YLuCr$_2$O$_8$ in I-4m2, FM
functional: PBEsol
density of states within about 0.4 eV of the Fermi energy: 0.413 states/eV per atom
DOS spin polarization near E$_F$: 93.29 %
maximum site-projected spin moment: 0.902 μ_B